Q: What does LAK on r2SCAN geometries give for an O atom (bonded to 2 In, 1 Ga and 1 Zn; 3.43 Å from the defect) at an O vacancy holding one H (charge +1; as H on metal; the missing O was bonded to 1 In, 1 Ga and 1 Zn; nearest metals Zn at 2.0 Å, Ga at 2.0 Å, In at 2.5 Å, Ga at 2.7 Å and Ga at 3.1 Å) in a-InGaZnO₄ (remark: such values missed their lab check; a learned potential made the glass; the sign means little, as η is near 1)?
A: The C_Q(¹⁷O) is 0.47 MHz.